{"compound": "CsPO3", "space_group": "P21/c", "method": "r²SCAN+rVV10", "magnetic moment [μB/atom]": 0.00}
{"compound": "Co3Y2", "space_group": "Cmce", "method": "PBE", "magnetic moment [μB/atom]": 0.00}
{"compound": "AuRb", "space_group": "Cmcm", "method": "PBE", "magnetic moment [μB/atom]": 0.00}
{"compound": "Ca2O6TaY", "space_group": "P21/c", "method": "r2SCAN", "magnetic moment [μB/atom]": 0.00}
{"compound": "MgO4Se", "space_group": "Pnma", "method": "r2SCAN", "magnetic moment [μB/atom]": 0.00}
{"compound": "AgBaClO2", "space_group": "Cmcm", "method": "r²SCAN+rVV10", "magnetic moment [μB/atom]": 0.00}
{"compound": "MoN3V2", "space_group": "P63/mmc", "method": "PBE", "magnetic moment [μB/atom]": 0.00}
{"compound": "Cl3RbTi", "space_group": "P63/mmc", "method": "r2SCAN", "magnetic moment [μB/atom]": 0.00}
{"compound": "Mn3Ni2Sb2", "space_group": "P-4m2", "method": "r2SCAN", "magnetic moment [μB/atom]": 0.71}
{"compound": "FeCl4", "space_group": "Cmmm", "method": "r²SCAN+rVV10", "magnetic moment [μB/atom]": 0.00}
{"compound": "Cs4Mg4Pb3", "space_group": "I4/mmm", "method": "r2SCAN", "magnetic moment [μB/atom]": 0.00}
{"compound": "tetragonal PtS", "method": "HSE06+D3", "magnetic moment [μB/atom]": 0.00}
{"compound": "BRe3Si2Ti3", "space_group": "P-6", "method": "r2SCAN", "magnetic moment [μB/atom]": 0.00}
{"compound": "B2Co2Lu", "space_group": "I4/mmm", "method": "r2SCAN", "magnetic moment [μB/atom]": 0.00}
{"compound": "CrI5Mn", "space_group": "C2/m", "method": "r²SCAN+U", "magnetic moment [μB/atom]": 1.14}
{"compound": "Co6Fe16Y7", "space_group": "Fm-3m", "method": "r2SCAN", "magnetic moment [μB/atom]": 1.59}
{"compound": "D019 Co3Pt", "space_group": "P63/mmc", "method": "PBE", "magnetic moment [μB/atom]": 1.42}
{"compound": "F6MnNa2Ni", "space_group": "P21/c", "method": "PBE", "magnetic moment [μB/atom]": 0.30}
{"compound": "BiSeI", "space_group": "Pnma", "method": "optB86b-vdW", "magnetic moment [μB/atom]": 0.00}
{"compound": "Ra2SbI", "space_group": "Fm-3m", "method": "HSEsol", "magnetic moment [μB/atom]": 0.00}
{"compound": "YAg2BiSe4", "space_group": "R-3m", "method": "r²SCAN+rVV10", "magnetic moment [μB/atom]": 0.00}
{"compound": "BaF2", "space_group": "P-62m", "method": "HSE06", "magnetic moment [μB/atom]": 0.00}
{"compound": "tetragonal H2LiN", "method": "HSE06", "magnetic moment [μB/atom]": 0.00}
{"compound": "BaZn2BiP", "space_group": "Pnma", "method": "r2SCAN", "magnetic moment [μB/atom]": 0.00}
{"compound": "Na7Pd3Pb5", "space_group": "P31m", "method": "r2SCAN", "magnetic moment [μB/atom]": 0.02}
{"compound": "Cs4GdRbTe4", "space_group": "I222", "method": "PBE", "magnetic moment [μB/atom]": 0.70}
{"compound": "Au2Na2Te3Zn", "space_group": "P63mc", "method": "r2SCAN", "magnetic moment [μB/atom]": 0.00}
{"compound": "Ag2AuCsTe2", "space_group": "C2/c", "method": "r2SCAN", "magnetic moment [μB/atom]": 0.00}
{"compound": "Br6Tl2Zr", "space_group": "P4/mnc", "method": "rev-vdW-DF2", "magnetic moment [μB/atom]": 0.00}
{"compound": "Cl4O4TaTc", "space_group": "Amm2", "method": "vdW-DF3-opt2", "magnetic moment [μB/atom]": 0.00}
{"compound": "KYF4", "space_group": "I41/amd", "method": "PBE", "magnetic moment [μB/atom]": 0.00}
{"compound": "As2K2Sn", "space_group": "Ibam", "method": "r²SCAN+rVV10", "magnetic moment [μB/atom]": 0.00}